r²SCAN predicts that an In atom (bonded to 4 O and 1 H; to 5 O without the defect; 2.00 Å from the defect) at an O vacancy holding one H (charge +1; as H on metal; the missing O was bonded to 2 In and 1 Zn; nearest metals In at 2.0 Å, In at 2.2 Å, Zn at 2.6 Å, Ga at 3.4 Å and Ga at 3.6 Å) in amorphous InGaZnO4 (remark: such values missed their lab check, which had only other elements; a learned potential made the glass; includes a lasting rearrangement of the glass) has a ¹¹⁵In quadrupole coupling C_Q (eQV_zz/h) of -156 MHz and an asymmetry parameter η of the electric field gradient tensor of 0.78. LAK on r2SCAN geometries predicts that an In atom (bonded to 5 O; 3.52 Å from the defect) at an O vacancy (charge +2; the missing O was bonded to 1 In and 2 Ga; nearest metals Ga at 2.0 Å, In at 2.4 Å, Ga at 2.6 Å, Zn at 2.6 Å and In at 3.2 Å) in amorphous In-Ga-Zn-O (In:Ga:Zn = 1:2:1) (remark: such values missed their lab check, which had only other elements; a learned potential made the glass; includes a lasting rearrangement of the glass) has a ¹¹⁵In quadrupole coupling C_Q (eQV_zz/h) of 133 MHz. HSE06 on r2SCAN geometries predicts that an In atom (bonded to 5 O and 1 H; to 5 O without the defect; 1.98 Å from the defect) at an O vacancy holding one H (charge -1; as H on metal; the missing O was bonded to 2 In and 1 Zn; nearest metals In at 1.7 Å, In at 2.1 Å, Zn at 2.1 Å, In at 3.4 Å and In at 3.5 Å) in amorphous In-Ga-Zn-O (In:Ga:Zn = 4:2:3) (remark: such values missed their lab check, which had only other elements; a learned potential made the glass; metals trap two of the electrons, and in HSE06 such forms are almost never as stable as charge +1) has a ¹¹⁵In quadrupole coupling C_Q (eQV_zz/h) of -150 MHz. LAK on r2SCAN geometries predicts that an In atom (bonded to 5 O at 2.05 to 2.25 Å) in amorphous In-Ga-Zn-O (In:Ga:Zn = 2:2:1) (pristine, quenched model 6) (remark: such values missed their lab check, which had only other elements; a learned potential made the glass) has a ¹¹⁵In quadrupole coupling C_Q (eQV_zz/h) of 394 MHz. HSE06 on r2SCAN geometries gives an In atom (bonded to 6 O at 2.06 to 2.60 Å) in amorphous ternary oxide containing indium and zinc in a mole ratio of 1 to 2 (pristine, quenched model 1) (remark: such values missed their lab check, which had only other elements; a learned potential made the glass) a ¹¹⁵In quadrupole coupling C_Q (eQV_zz/h) of -320 MHz. LAK on r2SCAN geometries gives an In atom (bonded to 5 O and 1 H; to 5 O without the defect; 2.10 Å from the defect) at an O vacancy holding one H (charge +1; as H on metal; the missing O was bonded to 3 In and 1 Zn; nearest metals Zn at 1.9 Å, In at 2.1 Å, In at 2.2 Å, In at 2.4 Å and In at 3.6 Å) in amorphous In-Ga-Zn-O (In:Ga:Zn = 4:1:1) (remark: such values missed their lab check, which had only other elements; a learned potential made the glass) a ¹¹⁵In quadrupole coupling C_Q (eQV_zz/h) of 211 MHz. LAK on r2SCAN geometries predicts that an In atom (with a share of the trapped electrons; neighbours O at 2.13, 2.22, 2.26 and 2.29 Å; nearest metal In at 2.87 Å; 1.71 Å from the defect) at an O vacancy (charge 0; the missing O was bonded to 3 In; nearest metals In at 1.7 Å, In at 1.9 Å, In at 2.3 Å, In at 3.1 Å and Ga at 3.3 Å) in amorphous In-Ga-Zn-O (In:Ga:Zn = 2:1:1) (remark: such values missed their lab check, which had only other elements; a learned potential made the glass) has a ¹¹⁵In quadrupole coupling C_Q (eQV_zz/h) of -260 MHz and an asymmetry parameter η of the electric field gradient tensor of 0.38. LAK on r2SCAN geometries predicts that an In atom (with a share of the trapped electrons; neighbours O at 2.10, 2.11, 2.21 and 2.32 Å; nearest metal In at 2.96 Å; 1.51 Å from the defect) at an O vacancy (charge 0; the missing O was bonded to 3 In; nearest metals In at 1.5 Å, In at 2.0 Å, In at 2.3 Å, In at 3.4 Å and In at 3.6 Å) in amorphous In2O3 (remark: such values missed their lab check, which had only other elements; a learned potential made the glass; it may ionize in a larger cell) has a ¹¹⁵In quadrupole coupling C_Q (eQV_zz/h) of 149 MHz and an asymmetry parameter η of the electric field gradient tensor of 0.38.